Calculated properties

Q: What does r2SCAN give for Au4In3Sn3Sb2 (R3m)?
A: The cell volume per atom is 25.1 Å³ per atom.

Task: estimate the HSE06 result for PbAg₂GeO₄ (I222, no. 23) (pressurized to 12 GPa).
Answer: cell volume per atom 13.4 Å³ per atom

Task: estimate the LDA result for BaFeRhO₆ (P312, no. 149) (pressurized to 1.5 GPa).
Answer: cell volume per atom 13.1 Å³ per atom

Task: estimate the PBEsol result for Fe2Pd7 (Fmmm) (spins alternating (100) planes).
Answer: cell volume per atom 14.0 Å³ per atom

Task: estimate the PBEsol result for In₄GeSb₂Te (I4̄2m, no. 121).
Answer: cell volume per atom 33.5 Å³ per atom

Q: What does PET-OMat-S (machine-learned potential) give for Ru₃ZnSi₂ (P4/mmm, no. 123) (pressurized to 12 GPa)?
A: The cell volume per atom is 12.4 Å³ per atom.

Task: estimate the r2SCAN result for LiCoSi₂O₆ (R3, no. 146).
Answer: cell volume per atom 7.9 Å³ per atom

Q: What does MACE-MPA-0 (machine-learned potential) give for Lu₂ScNbO₇ (Cmcm, no. 63)?
A: The cell volume per atom is 12.5 Å³ per atom.

Q: What does MACE-MPA-0 (machine-learned potential) give for Ba₃GeO₄ (P4/mmm, no. 123)?
A: The cell volume per atom is 20.0 Å³ per atom.

Task: estimate the LDA result for Sr5Ag (P4/mmm) (+2% biaxial strain in the (100) plane).
Answer: cell volume per atom 40.6 Å³ per atom

Q: What does PBEsol give for NbPt₅Zn₂ (I4/mmm, no. 139)?
A: The cell volume per atom is 14.7 Å³ per atom.

Task: estimate the PET-OMat-S (machine-learned potential) result for IrBiS (P213) (-2.4% uniaxial strain along [001]).
Answer: cell volume per atom 19.7 Å³ per atom